Crystal  Space group  Method  Result
PuYNa2O6  R3  r2SCAN  modulus of the Pu atomic spin moment with SO coupling 1.08 Bohr magnetons
NpInLiCl6  P-31c  r2SCAN+U  modulus of the Np atomic spin moment with SO coupling 2.74 Bohr magnetons; total spin magnetic moment with spin-orbit coupling 2.87 μB per formula unit
ReFe3Sr4O12  Im-3m  r2SCAN+U  modulus of the Fe atomic spin moment with SO coupling 3.90 Bohr magnetons
Zr2PuN4  Cmcm  r2SCAN  modulus of the Pu atomic spin moment with SO coupling 3.33 Bohr magnetons
PuK2CsF6  R3  r2SCAN  modulus of the Pu atomic spin moment with SO coupling 4.22 Bohr magnetons; total spin magnetic moment with spin-orbit coupling 4.86 μB per formula unit
Cu2HfSc  P4/mmm  r2SCAN  modulus of the Hf atomic spin moment with SO coupling 0.15 Bohr magnetons; total spin magnetic moment with spin-orbit coupling 0.34 μB per formula unit
SnPtGd  P-62m  r2SCAN  modulus of the Gd atomic spin moment with SO coupling 7.05 Bohr magnetons; total spin magnetic moment with spin-orbit coupling 7.19 μB per formula unit
Np2CdMgO8  Cmmm  r2SCAN  modulus of the Np atomic spin moment with SO coupling 0.86 Bohr magnetons
Mn4NiAuN2  P-6m2  r2SCAN  modulus of the Mn atomic spin moment with SO coupling 3.26 Bohr magnetons; modulus of the Ni atomic spin moment with SO coupling 0.47 Bohr magnetons
TaInCoSe3  P21/m  r2SCAN  modulus of the Co atomic spin moment with SO coupling 1.49 Bohr magnetons; modulus of the Ta atomic spin moment with SO coupling 0.22 Bohr magnetons; total spin magnetic moment with spin-orbit coupling 1.19 μB per formula unit
RuY6Te5  C2/m  r2SCAN+rVV10  modulus of the Ru atomic spin moment with SO coupling 0.18 Bohr magnetons
Pt14CrTa  P4/mmm  r2SCAN  modulus of the Cr atomic spin moment with SO coupling 3.03 Bohr magnetons
PaBa2Se2S2  I4/mmm  r2SCAN+rVV10  modulus of the Pa atomic spin moment with SO coupling 0.44 Bohr magnetons
Zn3AuTi2  Fmmm  r2SCAN  modulus of the Ti atomic spin moment with SO coupling 0.75 Bohr magnetons
NiFr2Cl5  P4/mmm  r2SCAN+U+rVV10  modulus of the Ni atomic spin moment with SO coupling 1.11 Bohr magnetons
NpCrRa2O6  Fm-3m  r2SCAN+U  modulus of the Cr atomic spin moment with SO coupling 2.46 Bohr magnetons; modulus of the Np atomic spin moment with SO coupling 1.68 Bohr magnetons
Rh2PdHgO6  Cmmm  r2SCAN  modulus of the Rh atomic spin moment with SO coupling 0.24 Bohr magnetons; total spin magnetic moment with spin-orbit coupling 0.86 μB per formula unit
Pt7Ni5  Pm  r2SCAN  modulus of the Ni atomic spin moment with SO coupling 1.00 Bohr magnetons; total spin magnetic moment with spin-orbit coupling 6.43 μB per formula unit
U2Ce4O11  C2  r2SCAN+U  modulus of the Ce atomic spin moment with SO coupling 0.53 Bohr magnetons; modulus of the U atomic spin moment with SO coupling 1.49 Bohr magnetons; total spin magnetic moment with spin-orbit coupling 5.75 μB per formula unit
Pt4FeMg3  P4/mmm  r2SCAN  modulus of the Fe atomic spin moment with SO coupling 3.41 Bohr magnetons
SnCrAgSe2S2  Imm2  r2SCAN  modulus of the Cr atomic spin moment with SO coupling 2.81 Bohr magnetons
Zn3IrTi4  P4/mmm  r2SCAN  modulus of the Ti atomic spin moment with SO coupling 0.24 Bohr magnetons
CaBiOsO6  P-31c  r2SCAN  modulus of the Os atomic spin moment with SO coupling 0.48 Bohr magnetons; total spin magnetic moment with spin-orbit coupling 0.91 μB per formula unit
Yb(IO3)3  P21/c  r2SCAN  modulus of the Yb atomic spin moment with SO coupling 0.87 Bohr magnetons
PbEuZr2O6  Imm2  r2SCAN  modulus of the Eu atomic spin moment with SO coupling 6.65 Bohr magnetons; total spin magnetic moment with spin-orbit coupling 6.97 μB per formula unit
Sn2CeCsBr8  P-1  r2SCAN+U  modulus of the Ce atomic spin moment with SO coupling 1.00 Bohr magnetons; total spin magnetic moment with spin-orbit coupling 0.99 μB per formula unit
MnW4Nb5  P4/mmm  r2SCAN  modulus of the Mn atomic spin moment with SO coupling 2.60 Bohr magnetons; total spin magnetic moment with spin-orbit coupling 1.05 μB per formula unit
NbCr2Pt8  Immm  r2SCAN  modulus of the Cr atomic spin moment with SO coupling 2.98 Bohr magnetons
Np2O2Te  I4/mmm  r2SCAN  modulus of the Np atomic spin moment with SO coupling 3.16 Bohr magnetons
WTi2Sc  P4/mmm  r2SCAN  modulus of the Sc atomic spin moment with SO coupling 0.48 Bohr magnetons; modulus of the Ti atomic spin moment with SO coupling 0.36 Bohr magnetons; modulus of the W atomic spin moment with SO coupling 0.18 Bohr magnetons; total spin magnetic moment with spin-orbit coupling 1.58 μB per formula unit
ZrPu4O10  R-3m  r2SCAN+U  modulus of the Pu atomic spin moment with SO coupling 3.47 Bohr magnetons
VTaCsS5  P-1  r2SCAN+rVV10  modulus of the V atomic spin moment with SO coupling 0.88 Bohr magnetons